Q: What does r2SCAN meta-GGA give for trigonal Pd3MgY2 (space group P-3m1)?
A: The Y 4d partial density of states at the Fermi level per eV per Y atom is 0.72 and the Pd 4d partial density of states at the Fermi level per eV per Pd atom is 0.15.

Task: estimate the r2SCAN meta-GGA result for monoclinic LiYbC2O6 (space group C2/c).
Answer: m* of holes at 7° from the a-axis 2.5 m_e, b-axis hole effective mass 4.3 m_e and effective hole mass along a direction tilted 7° from the normal to the a–b plane 6.1 m_e

Task: estimate the r²SCAN+rVV10 result for triclinic C2H4Cl2Pt (space group P-1).
Answer: calculated direct band gap with SOC 2.38 eV

Task: estimate the r2SCAN meta-GGA result for orthorhombic Al2Au3Cu2 (space group Immm).
Answer: (ρλ)_max (worst transport axis) 15.5 ×10⁻¹⁶ Ω m²

Q: What does r2SCAN meta-GGA give for monoclinic Cu2LaF8 (space group C2)?
A: The avg. Bader vol. (La) is 18.6 Å3, the avg. Bader vol. (Cu) is 7.7 Å3 and the avg. Bader vol. (F) is 13.2 Å3.

Q: What does r2SCAN meta-GGA give for rhombohedral Rh3Fe2CuS8 (space group R3m)?
A: The K0 is 106 GPa.

Task: estimate the r2SCAN meta-GGA result for tetragonal Cu3Sr2O2Se2 (space group I4/mmm).
Answer: average partial charge on strontium by Bader partitioning 1.54 e, average partial charge on copper by Bader partitioning 0.56 e, average partial charge on oxygen by Bader partitioning -1.32 e and average partial charge on selenium by Bader partitioning -1.06 e

Task: estimate the r²SCAN+U shifted to the HSE06 gap result for triclinic TiSc2FeO6 (space group P1).
Answer: calculated absorption onset relative to the band gap 0.01 eV, absorption threshold for vertical transitions at α = 10 μm⁻¹ 3.92 eV, linear absorption coefficient (direct transitions, 589 nm) 0.00 per μm and η_max of an ideal 0.5 μm thick solar cell (direct transitions only) 8.0 %

Q: What does HSE06 hybrid DFT give for Sr5SnTe6 (space group C2/m)?
A: The calculated VBM–CBM gap is 2.44 eV.

Q: What does r²SCAN+U give for K2BaUF8 (space group I-4m2)?
A: The net spin moment is 0.17 μB/atom.

Task: estimate the r²SCAN+rVV10 result for orthorhombic SmCsGeS4 (space group P212121).
Answer: average partial charge on cesium by Bader partitioning 0.84 e, average partial charge on samarium by Bader partitioning 1.98 e, average partial charge on germanium by Bader partitioning 1.40 e and average partial charge on sulfur by Bader partitioning -1.05 e

Task: estimate the r2SCAN meta-GGA result for hexagonal InCd2Pd (space group P63/mmc).
Answer: ħω_p (intraband, unscreened) 6.52 eV, lowest unscreened intraband plasma energy over electric-field directions 4.86 eV, first (lowest) plasmon energy 10.04 eV, plasmonic quality factor −ε1/ε2 at 633 nm 0.32, solar absorptance of an opaque sample 31 % and T_lum (film thickness 10 nm) 17 %